Simulation summary

formula, space group, functional, remark, result
O12Te3W, R-3, DD-RSH-CAM with spin-orbit coupling, -, calculated Eg^dir − Eg (DD-RSH-CAM) 0.03 eV
magnesium palladium silicide (Mg2Pd2Si), C2/c, r2SCAN meta-GGA, the crystal is unstable, exothermicity of the reaction with Mg(s) 0.39 eV per Mg atom
BaSnO3(110) covered by LaYO3(100), -, r2SCAN+rVV10, -, work of separation 2.80 J/m²; closest atomic contact across the interface 2.08 Å; interfacial dipole -0.706 eV
cubic C(110) covered by Cs2O(0001), -, r2SCAN+rVV10, -, closest atomic contact across the interface 3.39 Å
NbO2(100) covered by In(101), -, r2SCAN+rVV10, -, closest atomic contact across the interface 2.33 Å; interfacial dipole 0.0928 eV
PbSb2O6(11-20) covered by FeSn2(110), -, r2SCAN+rVV10, this method failed a lab check: work of separation, work of separation 1.91 J/m²
Y2Ti2O7(110)/tetragonal BaTiO3(110) heterojunction, -, r2SCAN+rVV10 with HSE06 band edges, -, VBO (Y2Ti2O7 relative to BaTiO3) -0.121 eV; CBO (Y2Ti2O7 relative to BaTiO3) 1.10 eV
monoclinic ZrO2(11-1)/monoclinic HfO2(11-1) heterojunction, -, r2SCAN+rVV10 with HSE06 band edges, -, VBO (ZrO2 relative to HfO2) -0.201 eV; CBO (ZrO2 relative to HfO2) -0.665 eV